First-principles data

crystal	symmetry	case	method	remark	total magnetic moment per atom [Bohr magnetons per atom]
GeMnSc(0 0 1)	I4/mmm	film 13.4 angstroms in thickness	DFT (PBEsol)	-	0.5
As2BaNiTi(1 0 0)	I-4m2	film 6.0 angstroms in thickness	HSE06 hybrid DFT	-	0.1
VCr4Al	-	(101) film, about 8 Å thick, with Fe for the outermost Cr	r2SCAN meta-GGA	doubtful	0.8
Nb5Fe	Cmmm	(100) surface, 6.8 Å film	MS-B86bl	-	0.2
CuFe4Rh5(1 0 1)	P4/mmm	film 5.8 angstroms in thickness	HSE06 hybrid DFT	-	2.0
Au4MnY(1 1 0)	P4/mmm	film 10.0 angstroms in thickness	r2SCAN meta-GGA	-	0.7
CsS2Tm	R-3m	-	DFT (PBEsol)	-	0.5
GaNi8Pt2(1 1 0)	C2/m	film 10.4 angstroms in thickness	r2SCAN meta-GGA	-	0.5
In2IrO6(0 0 1)	P4_2/mnm	film 14.7 angstroms in thickness	DFT-LDA	-	0.0
Ni3Pt3Al2	Fmmm	-	HSE06 hybrid DFT	doubtful: the cell isn't fully relaxed	0.3
CrKS2(10-10)	P-3m1	film 12.4 angstroms in thickness	DFT-LDA	-	0.8
RuIr2Co	P4/mmm	(110) surface, 7.5 Å film	BLYP	doubtful	0.3